First-principles data

| Formula | Symmetry | Case | Theory | Remark | Transition level above the bulk valence band (0/-1, in the bulk) [eV] |
|---|---|---|---|---|---|
| Si | Fd-3m | interstitial La at the 30° Shockley partial, Burgers vector 1/6⟨112⟩, line along ⟨110⟩, glide plane (111), core structure: glide set, with its core atoms paired along the line, one defect per 15.4 Å of line | HSE06 on r2SCAN geometries | not checked against measurements | 1.00 |